compound & space group & case & theory & result \\
\hline
B3AsP2 & Cc & (010) surface & r2SCAN meta-GGA & γ_surf 1.81 J m-2 \\
HfZrFe₂Ru₂Si₂ & P4̄m2 & - & DD-r²SCANH with spin-orbit coupling & computed VBM–CBM gap 0.86 eV \\
CdSiP2 & Pna21 & (210) surface & r²SCAN+rVV10 & γ_surf 0.89 J m-2 \\
SrYSc₄Ga₂Si₂S₂ & Pmmn & - & DFT (PBEsol) & net magnetization 0.00 Bohr magnetons per atom \\